Calculated properties

PET-MAD-S 1.6+D3(BJ) (machine-learned potential) predicts that Ca2Sn2SeS3 (space group I4/mmm) has a VRH shear modulus G of 30.37 GPa, a Young's modulus (Voigt–Reuss–Hill average) of 77.69 GPa, a highest Γ-point phonon frequency of the simulation cell of 237.6 1/cm, a mixing enthalpy with respect to P4/mmm CaSnS$_2$ and P4/mmm CaSnSe$_2$ of 4.669 meV per atom, an isotropic Poisson ratio (VRH) of 0.279 and a longitudinal wave velocity of the polycrystalline aggregate of 4.858 km s⁻¹.
rVV10 gives a Ta dopant on a Nb site (site 2 of 2) in MoNb$_2$S$_8$Sn (space group P3m1) (1-in-6 replacement) (remark: doubtful) a M$_{tot}$ per cell of 1.824 μ_B.
LDA predicts that Cl substituting for C in MgHf2C (space group R3m) (1 in 7) (remark: doubtful: it includes the strain energy of another functional's geometry) has a ΔE$_{sub}$ of 1.0 eV.
HSE06 gives a Hf dopant on a Sc site in CuGa$_2$Sc (space group P4/mmm) (1-in-8 replacement) a mean density of states in a window of roughly ±0.4 eV centred on E$_F$ of 0.392 states/eV per atom.
r2SCAN gives the (110) face of RhRuZr$_4$ (space group P4/mmm) (4.6 Å thick film) a mean density of states in a window of roughly ±0.2 eV centred on E$_F$ of 1.185 states/eV per atom.
vdW-DF3-opt2 gives the (10-10) face of CN$_2$Nb$_6$ (space group P-31m) (4.6 Å thick film) (remark: doubtful: it includes the strain energy of another functional's geometry) a surface formation energy of 2.8 J m-2.
r2SCAN predicts that a neutral Se-on-Sn antisite defect (site 2 of 2) in Pb$_4$Se$_5$Sn$_2$Te (space group P3m1) (cell size N$_{atoms}$ = 36) has a mean outward NN displacement Δr around the defect of 0.184 Å and a maximum host-atom displacement of 0.917 Å.
r2SCAN predicts that Ge substituting for As (next to 2 Nb and 4 Ta) in Ta3Nb2VAs3P3 (space group C2) (16.7% Ge) has a lattice parameter along the a axis of 4.770 Å, a cell parameter along the b axis of 11.49 Å, a lattice parameter c of 7.531 Å, a ⟨d$_{NN}$⟩ (dopant site, 6-fold coordination) of 2.600 Å and a lattice volume change on a per-atom basis of 0.117 %.
HISS predicts that the (101) face of ordered Ta$_{0.1}$Nb$_{0.9}$ (space group P4/mmm) (6.4 Å thick film) has an electron work function of 3.5 eV.
r2SCAN gives a neutral P monovacancy in a sheet of PS$_3$Zn (cell size N$_{atoms}$ = 30) (remark: doubtful) an electron affinity of 4.8 eV.
PBEsol gives N substituting for O (next to 3 Ca and 3 Cd) in Ca2CdO3 (space group P-3m1) (1 in 12) a M$_{tot}$ per cell of 0.999 μ_B and a largest local magnetic moment (spin contribution) of 0.404 μ_B.
PBEsol predicts that BeS$_2$Se$_2$Zn$_3$ (space group R3m) has a V/N of 19 Å3/atom.
optPBE-vdW gives a neutral native W interstitial in MoS$_8$V$_2$W (space group P-6m2) (36-atom supercell, referenced to the pure elements) (remark: doubtful: it includes the strain energy of another functional's geometry) an energy of formation of 1.6 eV.
PBEsol gives a neutral S monovacancy in S$_3$Se$_4$Sn$_4$Te (space group R3m) (cell size N$_{atoms}$ = 24) a mean density of states in a window of roughly ±0.4 eV centred on E$_F$ of 0.211 states/eV per atom.
HSE06 predicts that the (110) face of ordered SnS$_{0.2}$Se$_{0.8}$ (space group C2/m) (7.9 Å thick film) has an electron affinity of 3.7 eV.
SOGGA gives Ag$_3$Al$_2$Sr (space group P6/mmm) (remark: doubtful: it includes the strain energy of another functional's geometry) a ΔE$_f$ of -0.2 eV per atom.
PBEsol predicts that a neutral Nb monovacancy (site 1 of 2) in C$_5$Hf$_2$Nb$_2$W (space group R3m) (40-atom supercell, referenced to the pure elements) has an energy of formation of 6.1 eV.
PBEsol predicts that an Ag dopant on a Mg site in ordered SrMg$_{0.5}$Zn$_{0.5}$ (space group Fm-3m) (1-in-8 replacement) has a mean density of states in a window of roughly ±0.4 eV centred on E$_F$ of 0.782 states/eV per atom.
HISS predicts that As$_3$Sc$_4$Te (space group Cmmm) has a mean density of states in a window of roughly ±0.4 eV centred on E$_F$ of 0.224 states/eV per atom.
PET-MAD-S 1.6 (machine-learned potential) predicts that As$_2$GaIn$_3$Sb$_2$ (space group C2/m) has a V/N of 24 Å3/atom.
PET-OMAD-S (machine-learned potential) gives Mo$_3$V$_3$W$_2$ (space group Immm) a ΔE$_f$ of -0.1 eV per atom.
PBEsol0 predicts that Al$_2$Li$_2$S$_3$Se (space group C2) (remark: doubtful: it includes the strain energy of another functional's geometry) has a mixing enthalpy with respect to I-42d LiAlS$_2$ and I-42d LiAlSe$_2$ of 3.474 meV per atom.
r2SCAN predicts that InPd$_2$Zr$_3$ (space group P4/mmm) (remark: doubtful: the k-mesh, or the interpolation on it, may be too coarse) has a lattice parameter along the a axis of 3.128 Å and a lattice parameter c of 11.97 Å.
PET-OMat-S (machine-learned potential) gives Ca4S3 (space group R-3m) a min. optical phonon freq. at Γ (imag. as negative) of 77.20 1/cm.
WC gives a neutral S monovacancy in PtS$_2$ (space group Fd-3m) (cell size N$_{atoms}$ = 24) a calculated widest band gap in the vicinity of the Fermi level of 0.577 eV and a calculated electronic gap between occupied and empty levels of 0.577 eV. As measured, undoped PtS2 (P-3m1) has a band gap of 0.95 eV.
HSE06 predicts that Ca$_3$ClN$_7$Ta$_3$W (space group Cm) (two solute atoms near each other) (remark: doubtful: it includes the strain energy of another functional's geometry) has a defect–defect interaction energy (negative if attractive) of -3.828 eV.
HSE06 gives Co$_4$Mn$_2$Pt$_3$ (space group C2/m) a mean density of states in a window of roughly ±0.4 eV centred on E$_F$ of 0.318 states/eV per atom, a spin polarisation near the Fermi level of -31.07 % and a largest local magnetic moment (spin contribution) of 3.965 μ_B.
PBEsol predicts that a neutral native O interstitial in Ba$_3$OS$_2$ (space group P-3m1) (24-atom supercell, referenced to the pure elements) has an energy of formation of -1.2 eV.
r2SCAN gives the (110) surface of Hf2FeCu (space group P4/mmm) (6.6 Å film) (remark: doubtful) a mean density of states in a window of roughly ±0.2 eV centred on E$_F$ of 0.758 states/eV per atom.
PBEsol+DMFT predicts that a neutral Cr monovacancy (site 1 of 2) in Cr$_2$N$_5$TiZr$_2$ (space group R3m) (cell size N$_{atoms}$ = 40) (remark: not the ground state) has a largest long-lived d-shell local moment in the paramagnetic state of 2.216 μ_B and a largest unscreened (instantaneous) d-shell local moment of 2.623 μ_B.
HSE06 gives a Cl dopant on a B site in AlBTa (space group C2/c) (1-in-10 replacement) a mean density of states in a window of roughly ±0.4 eV centred on E$_F$ of 0.245 states/eV per atom.
PBEsol gives the (100) surface of Li2TlMnBr6 (space group P-1) (10.4 Å film) (remark: doubtful: the cells may differ in a second way, such as a distortion that only some of them made, so their differences needn't come from the stated change) an electron affinity of 5.7 eV.